## (101) face of α-cristobalite (SiO2) bearing 4.9 single silanol groups per square nanometer, inhibitor layer of (dimethylamino)trimethylsilane (bound by SiMe3(NMe2) + H* → SiC3H9* + C2H7N), surface cell area 1.63 nm², 0.6 molecules nm⁻²
r²SCAN+rVV10 results
HOMO level of the slab relative to vacuum: -7.34 eV
lowest unoccupied level of the slab relative to vacuum: -1.37 eV

## intrinsic SF on (111) in random-alloy ZB Al0.75In0.25As, neglecting segregation
HSE06 on r²SCAN geometries results
remark: the same calculation in r2SCAN missed its lab check
planar fault energy: 22.1 mJ/m²

## vacuum-separated HfO2 (110) slab containing 8 cation planes and constructed from the non-centrosymmetric orthorhombic structure (space group Pca2_1), c as the polar axis, 2 O removed from each side per 36 Å² cell, 2 F added for every O removed
one-shot HSE06 on r²SCAN+rVV10 orbitals and geometries results
remark: this method missed its lab check; the k-mesh can miss a band edge
ionisation energy from the bulk band edge (mean of both faces): 10.48 eV

## N in place of O at the 180° domain wall on (010) in polar orthorhombic (Pca21) HfO2, with the tetragonal pattern reversed and the polar layers in register, which is locally Pbca, charge -1, defect at (0.25, 0.75, 0.25) of the non-polar parent's cell, 3-fold O site, one defect per 53 Å² of wall, wall moving with oxygen crossing the cation plane
PBEsol on r²SCAN+rVV10 geometries results
remark: not checked against measurements
intrinsic domain-wall motion barrier (no defect) for the same wall area: 0.806 eV

## gas-phase silylation reaction WOF4 + SiH4 → WO(SiH3)F3 + HF
transition-state theory with Eckart tunneling on ωB97M-V//ωB97X-D3(BJ) (ωB97X-V for some structures) results
remark: not checked against measurements
common logarithm of the limiting high-pressure reaction probability per collision at 100 °C: -30.4
common logarithm of the limiting high-pressure reaction probability per collision at 200 °C: -24.7
common logarithm of the limiting high-pressure reaction probability per collision at 300 °C: -20.9
common logarithm of the limiting high-pressure reaction probability per collision at 400 °C: -18.2

## amorphous indium gallium zinc oxide with an atomic ratio of In:Ga:Zn = 2:2:1, O atom (bonded to 1 In, 1 Ga and 1 Zn; 3.31 Å from the defect) at interstitial H (charge -1; as a hydroxyl; nearest metals Ga at 2.4 Å, Zn at 2.4 Å, Ga at 2.6 Å, In at 2.8 Å and Zn at 2.9 Å)
HSE06 on r²SCAN geometries results
remark: such values missed their lab check; a learned potential made the glass; it may ionize in a larger cell; metals trap two of the electrons, and in HSE06 such forms are almost never as stable as charge +1
¹⁷O NMR quadrupolar coupling parameter C_Q: 4.45 MHz

## Si(100)-(2×1), with one H on each dimer atom, then modified (H replaced by F: 1.7 per nm²), recoil ejection of F from the surface, kick along the outward normal to the F atom, which has 1 F-Si bond to the surface and is outermost, 1.18 nm² cell at 0 K, one trajectory after a recoil of 6.778 eV
r²SCAN molecular dynamics results
highest force resisting the escape of F from the surface: 3.85 eV/Å
F rise at F_max: 0.45 angstrom
exit angle relative to the surface normal as the fluorine breaks free: 16 degrees
tangential kinetic energy of the fluorine atom as it breaks free of the surface: 0.07 eV
slab kinetic energy as the F atom clears the surface: 0.28 eV
max atomic displacement (slab atoms, at the time of F escape): 0.46 angstrom

## W(110)-(2×1)-O (θ = 1/2, 3-fold hollow sites), surface W atom (bonded to 2 O and 10 W; 1.1 Å below the surface's top heavy atom; one of 8 alike)
RPBE ΔSCF on r²SCAN+rVV10 geometries results
remark: its lab check passed, but had no case like this
W 4f7/2 core-electron binding energy (CEBE) from EF on a scale anchored to one measured line: 31.72 eV
ΔBE(W 4f7/2) vs. the substrate peak: 0.33 eV

## reaction Ti(NH2)CpCl2* → TiCpCl2* + NH2* on N/Ti-terminated TiN(100)
rev-vdW-DF2 results
transition-state Ti–N bond length for the bond being broken: 2.94 angstrom
magnitude of the TS imaginary frequency with the slab atoms held fixed: 208 1/cm
Bader charge on the adsorbate in the transition state (net): -0.81 e
ZPE correction to the forward barrier: -0.04 eV

## layer of adsorbed CH3C on Mo/Si-terminated tetragonal MoSi2(110), surface cell area 1.25 nm²
r²SCAN+rVV10//rev-vdW-DF2 results
remark: not checked against measurements; the surface itself rearranges
adsorbate formation energy averaged over the layer, 8.8 nm⁻², with chemical potentials set by CH4(g) and H2(g): 2.29 eV
adsorbate formation energy averaged over the layer, 9.6 nm⁻², with chemical potentials set by CH4(g) and H2(g): 2.43 eV
adsorbate formation energy averaged over the layer, 10.4 nm⁻², with chemical potentials set by CH4(g) and H2(g): 2.55 eV

## the reaction Ru(EtCp)2* → Ru(cyclo[C(CHCH3)CHCHCHCH])(EtCp)* + H* on Ru(0001) precovered with 3.8 NH per nm², 1.59 nm² cell
harmonic transition-state theory on RPBE//rev-vdW-DF2 results
remark: may be too fast, as any rise to the separated fragments isn't counted; the reactant is unbound in this method, so this means little
log10(kf/s⁻¹) at 200 °C: 5.3
log10(kf/s⁻¹) at 300 °C: 6.6
log10(kf/s⁻¹) at 400 °C: 7.5

## gas-phase reaction Rh(EtCp)(CO)2 → Rh(CO)2 + EtCp
ωB97M(2)//PBE0-D3(BJ) results
remark: not checked against measurements; far from the other functionals
BDE at 298 K: 410.3 kJ/mol

## clean molybdenum (110) surface, tricarbonyl(trimethylenemethane)ruthenium adsorbed on a full inhibitor layer of (dimethylamino)trimethylsilane (bound by SiMe3(NMe2) → SiC5H14N* + ½ H2; 2.0 per nm²), 10 Pa gas pressure, 1.54 nm² cell
transition-state theory on r²SCAN+rVV10 results
remark: not checked against measurements; it binds more strongly between the inhibitors; its electronic state is in doubt; with estimated vibrations
log10 of the equilibrium fractional coverage by the intact molecule at 250 °C, ignoring reactions: -11.2

## distorted, bare (100) slab of cubic TaN, reacted acetic acid (split into C2H3O (on Ta) and OH (on Ta)), coverage = 0.65/nm2
r²SCAN on r²SCAN+rVV10 geometries results
remark: the thin slab distorts; the surface is metastable, as it has a lower form; other products may be lower
work function (WF) of the surface with the adsorbed species: 3.39 eV

## F_O in amorphous In-Zn oxide (In:Zn = 1:1), charge -1, as a fluoride ion, with two electrons trapped near it, with F bonded to In at 2.23 Å, In at 2.29 Å, In at 2.30 Å, In at 2.49 Å
DFT (r2SCAN) results
remark: a learned potential made the glass; in a larger cell the conduction band may take its electrons
highest local vibrational mode frequency of the defect (harmonic, frozen host): 348 1/cm
q_Bader of that F: -0.81 e

## tetragonal HfO2 in P42/nmc with non-compensating O vacancies at 3.12% of the O sites, epitaxially matched to polar-phase (111) at -2% in-plane biaxial strain, oriented to minimize its own energy, Hf32O62 cell
DFT-LDA results
remark: not checked against measurements; the tetragonal cell is distorted, and is tetragonal only on average
ε∞ (mean): 5.49

## amorphous In-Zn oxide (In:Zn = 5:1), In atom (bonded to 6 O; 3.91 Å from the defect) at interstitial H (charge -1; as a hydroxyl; nearest metals In at 2.6 Å, In at 2.7 Å, In at 2.8 Å, In at 2.9 Å and In at 2.9 Å)
DFT (r2SCAN) results
remark: such values missed their lab check, which had only other elements; a learned potential made the glass; it may ionize in a larger cell; metals trap two of the electrons, and in HSE06 such forms are almost never as stable as charge +1; includes a lasting rearrangement of the glass
¹¹⁵In quadrupolar coupling constant C_Q: 334 MHz
quadrupolar asymmetry parameter ηQ: 0.42

## Si2N2O [Cmc21], F on O's site next to O on N's site, charge 0
DFT (r2SCAN) results
remark: such values missed their lab check
N 1s initial-state CLS (binding-energy scale, perfect-crystal reference) of one atom at a distance of 3.6 Å from the defect centre: -0.04 eV
N 1s initial-state CLS (binding-energy scale, perfect-crystal reference) of one atom at a distance of 4.0 Å from the defect centre: 0.17 eV
O 1s initial-state CLS (binding-energy scale, perfect-crystal reference) of one atom at a distance of 4.3 Å from the defect centre: -0.29 eV
O 1s initial-state CLS (binding-energy scale, perfect-crystal reference) of one atom at a distance of 4.5 Å from the defect centre: 0.15 eV
N 1s initial-state CLS (binding-energy scale, perfect-crystal reference) of one atom at a distance of 4.7 Å from the defect centre: 0.00 eV
N 1s initial-state CLS (binding-energy scale, perfect-crystal reference) of one atom at a distance of 4.9 Å from the defect centre: 0.05 eV

## near-interface Ge dangling bond with two Si and one Ge back-bonds at SiO2 on strain-relaxed Si0.5Ge0.5(001), 0.9 Å into the Si0.5Ge0.5 from interface 1, total charge 0, reaction: Ge• + HF → Ge-F + H
DFT (r2SCAN) results
remark: one path at one site in one model; the released atom ends up bonded, not free; the products have a lower arrangement; not checked against measurements
reverse reaction barrier: 0.95 eV
reaction energy, ΔE: 0.27 eV

## Cu_Al substitutional defect at the (112) symmetric [1-10]-tilt grain boundary in θ-CuAl2, a single antisite in a boundary cell of area 0.83 nm²
DFT (r2SCAN) results
remark: not checked against measurements; the fracture surfaces are metastable
change in interfacial cohesion per antisite atom from the Rice-Wang thermodynamic model (negative = embrittling), antisite atom staying in the site where the cleavage finds it: 0.50 eV
change in the work of separation per area (antisite atom left where the cleavage finds it): 0.10 J/m²
free-surface segregation energy from a substitutional site in bulk CuAl2 (negative if bound) (antisite atom left where the cleavage finds it): -0.24 eV

## gas-phase reaction ZrCl3(NEtMe) → ZrHCl3 + MeN=CHMe
PBE0-D3(BJ) results
remark: not checked against measurements
enthalpy of reaction at 298 K: 225.5 kJ/mol
molar reaction entropy Δ_rS_m at 298 K and 1 bar: 165 J/(mol K)

## Si(111) with an overlayer of SiO2, interstitial H (charge -1; 0.5 Å into the amorphous SiO2 from the interface; nearest its centre are H at 0.0 Å, Si at 1.5 Å and O at 2.3 Å) in a stack
PBEsol on HSE06 geometries results
remark: atoms' shifts narrowly missed their lab check; one small model of the interface
initial-state Si 2p core-electron binding energy shift (ΔCEBE) induced by the defect on one atom lying 2.9 Å from its centre, the lower in value of 2 classes at that radius: -0.59 eV
defect-induced initial-state Si 2p binding-energy shift averaged over 2 atoms 2.9 Å from the defect center (higher-valued of 2 site types at that distance): -0.47 eV
Si 2p ΔBE due to the defect (initial state, single atom, r = 3.1 Å from the defect centre): -0.42 eV
O 1s ΔBE due to the defect (initial state, single atom, r = 3.1 Å from the defect centre): -0.37 eV
Si 2p ΔBE due to the defect (initial state, single atom, r = 3.3 Å from the defect centre): -0.37 eV
Si 2p ΔBE due to the defect (initial state, single atom, r = 3.5 Å from the defect centre): -0.32 eV

## low-density amorphous InGaZnO4 (5.53 g/cm³), Ga atom (bonded to 4 O at 1.84 to 1.87 Å), quenched, defect-free, sample ID 5
HSE06 on r²SCAN geometries results
remark: such values missed their lab check; a learned potential made the glass; the sign means little, as η is near 1
C_Q (e²qQ/h) of ⁷¹Ga: 13.3 MHz

## Al3Sc [Pm-3m], Hf on Sc's site, rich limits set by the pure elements or spontaneous vacancies, ignoring other compounds
optB86b-vdW on r²SCAN geometries results
remark: not checked against measurements
defect formation energy of dissolved Hf, Al-rich chemical potentials, bulk Hf reference: -1.61 eV
defect formation energy of dissolved Hf, Sc-rich chemical potentials, bulk Hf reference: 0.31 eV